First-principles data

We ran r²SCAN+rVV10 on substitutional W on the Cu site at the coincidence-site-lattice interface between Al-terminated θ-CuAl2(001) and bilayer graphene (one solute atom per 1.08 nm², matched at 3:20 surface cells, rotated by 15°, graphene strained by 3.5% and -0.4%) (remark: not checked against measurements; an idealized interface, with no sites tried inside the graphene) and found that its solute segregation energy to the energetically preferred site from a substitutional site in bulk CuAl2 (negative if bound) is -0.09 eV.